DFT results

CaLaAsSe (No. 160) was studied in r2SCAN+rVV10, where its CBM effective mass equals 0.36 m_e. Within r2SCAN+U, CaMnO(BO<sub>3</sub>) (No. 62) is found to have an average Bader volume of Ca of 12.1 Å3, an average Bader volume of Mn of 7.9 Å3, an average Bader volume of B of 1.6 Å3 and an average Bader volume of O of 13.7 Å3.